DFT results

r2SCAN with half a core hole gives an O atom (neighbours Ga at 1.87 Å (which has 5 O), Zn at 1.97 Å (3 O), Zn at 2.04 Å (4 O), In at 2.40 Å (6 O); 2.4 Å from the defect) at an O vacancy (charge 0; the missing O was bonded to 1 Ga and 3 Zn; nearest metals Zn at 1.5 Å, Zn at 1.6 Å, Zn at 1.6 Å, Ga at 2.7 Å and In at 3.5 Å) in amorphous InGaZnO_x (In/Ga/Zn molar ratio 1/2/1) (1 eV broadening, energy scale calibrated to ZnO's measured peak) (remark: such values missed their lab check; a learned potential made the glass) an O K-edge absorption onset at a cross section of 0.25 Mb of 532.24 eV, an E_centroid (O K-edge XAS, 528–548 eV) of 539.00 eV, a photon energy of the 1st of 3 absorption maxima at the oxygen K edge of 535.0 eV, a hν at the 2nd of 3 O K-edge absorption maxima of 539.0 eV and an energy position of peak 3 of 3 in the O K-edge absorption spectrum of 542.6 eV.
transition-state theory on r2SCAN+rVV10 gives the etch step CF4(g) → CF3 (on 1 Ge) + F (on 1 Ge) (CF4 breaking its C-F bond) on bare Ge(100), with buckled dimers (p(2×2)) (1.28 nm² cell) (remark: not checked against measurements) a base-10 logarithm of the forward rate per unoccupied site in s⁻¹, from the gas at 1 Torr, 25 °C of -19.8, a base-10 logarithm of the forward rate per unoccupied site in s⁻¹, from the gas at 1 Torr, 250 °C of -9.7, a base-10 logarithm of the forward rate per unoccupied site in s⁻¹, from the gas at 1 Torr, 600 °C of -4.0, a log10(k/s⁻¹) from the adsorbed state at 25 °C of -13.1 and a log10(k/s⁻¹) from the adsorbed state at 250 °C of -1.8.
GGA-PBEsol gives copper replacing molybdenum at the pure screw (1/2)⟨111⟩ dislocation in Mo [Im-3m, cubic] (Burgers vector 1/2⟨111⟩, line along ⟨111⟩, one defect per 8.1 Å of line) a nearest-neighbor distance of Cu in the bulk of 2.72 angstrom and a Löwdin charge of Cu in the bulk of 0.59 e.
optB88-vdW//rev-vdW-DF2 predicts that SiH3N(C(CH3)(NCH(CH3)2))(CH(CH3)2) adsorbed on Co/Si-terminated CoSi(100) (remark: the same calculation in rev-vdW-DF2 missed its lab check on binding energies; some starts fell apart, so it may be short-lived) has a G_ads (harmonic), 10 Pa, 200 °C of -0.92 eV, a G_ads (harmonic), 10 Pa, 300 °C of -0.59 eV and a G_ads (harmonic), 10 Pa, 400 °C of -0.27 eV.
DD-PBE0 gives oxygen interstitial (O_i) in amorphous In-Ga oxide with In:Ga = 2:1 (at a site where it rests at charge 0 as a peroxide ion, with O bonded to Ga at 1.86 Å, In at 2.17 Å, and O bonded to In at 2.22 Å, In at 2.52 Å, Fermi level at the conduction band minimum, against ½O2) (remark: a learned potential made the glass; not checked against measurements, and a related check on crystals missed; one site in one model; includes a lasting rearrangement of the glass) a formation energy in charge state -2 of -1.70 eV.
r2SCAN on r2SCAN+rVV10 geometries gives a Cl atom (bonded to Si; Cl-Si 2.18 Å) of intact adsorbed SiH2Cl2 on (2×1)-reconstructed Si(100) surface with one Si–NH2 and one Si–H per dimer, all Si–NH2 on the same side of the row (coverage 0.85 per nm²) (remark: at best metastable, as a reacted form is lower) an initial-state Bader charge of Cl (no core hole) of -0.79 e, a final-state partial charge on Cl from Bader analysis, including the charge of the core hole of 0.00 e and a Bader electron gain ΔN of the adsorbate in response to core ionization (overestimates the transferred charge) of 0.12.
a collision-limit estimate on ωB97M(2)//PBE0-D3(BJ) gives the gas-phase reaction Ru(PhEt)(cod) → Ru(cod) + PhEt (PhEt: ethylbenzene, cod: 1,5-cyclooctadiene) (remark: not checked against measurements; far from the other functionals) a maximum possible log10 k∞ at 200 °C, k∞ in s⁻¹ of -13.6, a maximum possible log10 k∞ at 300 °C, k∞ in s⁻¹ of -7.7 and a maximum possible log10 k∞ at 400 °C, k∞ in s⁻¹ of -3.6.
r2SCAN on r2SCAN+rVV10 geometries gives a surface O atom (bonded to H and Si; donating an H bond to O; 1.2 Å below the adsorbate-free surface's top heavy atom) beside reacted H2O (split into OH (on Si) and H (on O)) on dried non-crystalline SiO2 with strained, surface-exposed Si and free OH at an areal density of 1.4 nm⁻² (coverage 0.69 per nm²) (remark: one small patch, and a learned potential made the glass; the surface is metastable, as it has a lower form; other products may be lower) an initial-state Bader charge of O (no core hole) of -1.51 e and a final-state partial charge on O from Bader analysis, including the charge of the core hole of -0.86 e.
r²SCAN gives a Ga atom (neighbours O at 1.84, 1.84 and 1.88 Å; H at 1.59 Å; nearest metal Ga at 3.00 Å; 1.59 Å from the defect) at an O vacancy holding two H (charge 0; as two H on metals; the missing O was bonded to 2 In, 1 Ga and 1 Zn; nearest metals Zn at 1.9 Å, Ga at 2.1 Å, In at 2.5 Å, In at 3.1 Å and In at 3.6 Å) in amorphous In-Ga-Zn oxide (In:Ga:Zn = 3:2:1) (remark: not checked against measurements; a learned potential made the glass; with the core hole its sign may differ) a Ga 1s XPS binding energy shift (initial-state approximation) referenced to the mean of all Ga sites in the defect-free film of 0.05 eV and an initial-state Ga 1s core-level binding energy shift relative to the same atom in the defect-free structure of 0.13 eV.
RPBE on r2SCAN geometries predicts that Ge occupying the Al site at the (110) glide plane, sheared to the top of the [001] slip barrier, in RuAl [Pm-3m, cubic] (remark: not checked against measurements; the straight path's top, though a path that relaxes sideways is lower) has an E_seg at the site nearest the fault plane, negative for binding of -0.209 eV.
r2SCAN+rVV10 predicts that the reaction Mo(CO)6 → Mo(CO)5* + CO at a full inhibitor layer of CF3COOH (bound by CF3COOH + NH2* → C2O2F3* + NH3; 3.4 per nm²) on amorphous Si3N4 with 4.3 NH2 and 4.3 NH per nm² (1.16 nm² cell) (remark: not checked against measurements; its edge-sharing tetrahedra may be unusually reactive; one patch of a glass that a learned potential made; the slab has a lower form) has a ΔE_rxn (separated reactants → adsorbed products) of 0.92 eV and an overall energy change of reaction from isolated reactants to isolated products of 1.04 eV.
CCSD(T)//ωB97X-D3(BJ) predicts that the gas-phase dissociative electron attachment e⁻ + SiH2MeCl → SiHMeCl⁻ + H (remark: not checked against measurements) has a thermochemical threshold Eth(0 K) of 2.29 eV.
rev-vdW-DF2 gives a bilayer of H-WSTe (Te-W-S from the bottom) on WSe2 in AbA AbA stacking (sites lettered from the bottom, anions in capitals, strained to a common lattice) (remark: not checked against measurements; sensitive to the choice of valence shells) an energy difference ΔE with respect to the AbA BcB stacking order of 66.11 meV per unit cell and an interlayer gap Δz between the interfacial atomic planes of 3.962 angstrom.
HSE06 (partly with r2SCAN force constants) + T-matrix and Boltzmann transport gives P on Mg's site in MgO [Fm-3m] (charge +3, no free-carrier scattering) (remark: the same calculation in r2SCAN missed its lab check on dopants that give free carriers; the defect's scattering is probably a little low) a defect concentration nd that lowers κL by 10% at 300 K of 3.5e+19 cm^-3 and a defect concentration nd that lowers κL by 50% at 300 K of 7.1e+20 cm^-3.
HSE06-D3(BJ)//r2SCAN+rVV10 gives the reaction GaCl(g) → GaCl* (adsorption of a growth species) on InP (001) 2x2 with H surface termination (one H on each dimer, 1.39 nm² cell) (remark: not checked against measurements) an adsorption energy (negative if bound) of -1.05 eV.
ωB97X-D3(BJ) gives gaseous Pt(MeCp)Me3 (name: trimethyl(methylcyclopentadienyl)platinum) a minimum center–ligand bond length r(Pt–C) of 2.049 angstrom, a maximum centre-to-ligand Pt–C distance of 2.328 angstrom, an angle subtended at Pt by two C atoms of 86 deg, a smallest C-Pt-MeCp angle of 127 degrees and a largest C-Pt-MeCp angle of 129 degrees.